Simulation summary

crystal	symmetry	case	method	remark	result
Mg4LaY	#216	-	PET-MAD-S 1.6 (machine-learned potential)	-	lowest optical phonon at the zone centre (negative if imaginary) 84.87 cm⁻¹
SrNiLiGa	#160	-	PET-OMat-S (machine-learned potential)	-	lowest optical phonon at the zone centre (negative if imaginary) 77.89 cm⁻¹
blue gold (AuIn2)	-	+1.5% uniaxial deformation along [110]	HSE06	-	lowest optical phonon at the zone centre (negative if imaginary) 109.2 cm⁻¹
Sr2Cr3As2O2	#119	8 GPa	MACE-MPA-0 (machine-learned potential)	-	lowest optical phonon at the zone centre (negative if imaginary) -86.62 cm⁻¹
Li2NaInCl6	#146	(10-10)-plane biaxial strain: -2.4%	HSE06	-	lowest optical phonon at the zone centre (negative if imaginary) 81.71 cm⁻¹
MgScPdCu	#216	-	HSE06	-	lowest optical phonon at the zone centre (negative if imaginary) 89.94 cm⁻¹
CdCN2	R-3m	+1% biaxial strain in the (0001) plane	r2SCAN+D3(BJ)-ATM	-	lowest optical phonon at the zone centre (negative if imaginary) 194.2 cm⁻¹; mean electronic relative permittivity 4.136; long-wavelength refractive index (mean over directions) 2.034; birefringence (extraordinary less ordinary index) 0.643
LuTi2Ga4	#139	+2.4% uniaxial deformation along [001]	HSE06	-	lowest optical phonon at the zone centre (negative if imaginary) 71.62 cm⁻¹
SrSnWO6	#149	-	r2SCAN+D3(BJ)-ATM	-	lowest optical phonon at the zone centre (negative if imaginary) 75.27 cm⁻¹; mean electronic relative permittivity 3.865; long-wavelength refractive index (mean over directions) 1.966; birefringence (extraordinary less ordinary index) -0.293
MgPdCuGa	#216	-	PBEsol	-	lowest optical phonon at the zone centre (negative if imaginary) 108.2 cm⁻¹
In4GaSb5	I-4	-	PBEsol	-	lowest optical phonon at the zone centre (negative if imaginary) 48.99 cm⁻¹; mean lattice thermal conductivity at 300 K 9.538 W/(m K); lattice thermal conductivity across the c axis at 300 K 9.633 W/(m K); lattice thermal conductivity along the c axis at 300 K 9.346 W/(m K); mean lattice thermal conductivity at 300 K with a single isotope of each element 9.576 W/(m K)
AlMo4	#87	-	r2SCAN	-	lowest optical phonon at the zone centre (negative if imaginary) 183.5 cm⁻¹
Cs2HgClBr3	Immm	+0.5% biaxial strain in the (100) plane	r2SCAN	-	lowest optical phonon at the zone centre (negative if imaginary) 31.01 cm⁻¹; mean electronic relative permittivity 3.351; long-wavelength refractive index (mean over directions) 1.831
cubic tetranickel nitride	-	(001)-plane biaxial strain: +2.4%	CHGNet 0.3.0 (machine-learned potential)	-	lowest optical phonon at the zone centre (negative if imaginary) -110.4 cm⁻¹
dimanganese phosphide (Mn2P)	#140	-	r2SCAN	-	lowest optical phonon at the zone centre (negative if imaginary) 172.7 cm⁻¹
CaCo2P2	#139	-	PET-OMat-S (machine-learned potential)	-	lowest optical phonon at the zone centre (negative if imaginary) 194.4 cm⁻¹
NiB2	#59	-	PET-OMat-S (machine-learned potential)	-	lowest optical phonon at the zone centre (negative if imaginary) 175.2 cm⁻¹
TiAg3	#194	(0001)-plane biaxial strain: -2%	r2SCAN	doubtful	lowest optical phonon at the zone centre (negative if imaginary) -186.1 cm⁻¹
MgCu2SiSeTe3	#8	-	r2SCAN	-	lowest optical phonon at the zone centre (negative if imaginary) 52.81 cm⁻¹
Mo3Cu	#10	constrained to the Mo3Ag lattice	HSE12s	-	lowest optical phonon at the zone centre (negative if imaginary) 67.90 cm⁻¹
SnGe3Se3Te	#6	(001)-plane biaxial strain: -2.4%	rVV10	-	lowest optical phonon at the zone centre (negative if imaginary) 26.24 cm⁻¹
B3GaP4	#156	-	PBEsol	-	lowest optical phonon at the zone centre (negative if imaginary) 90.70 cm⁻¹
B3 beryllium telluride	-	-2.25% axial strain along [110] at fixed cross-section	GFN1-xTB (tight binding)	-	lowest optical phonon at the zone centre (negative if imaginary) 643.9 cm⁻¹
FrCdCl3	Pm-3m	+2.25% shear strain between [110] and [001]	PBEsol	-	lowest optical phonon at the zone centre (negative if imaginary) 44.17 cm⁻¹; mean electronic relative permittivity 3.696; long-wavelength refractive index (mean over directions) 1.923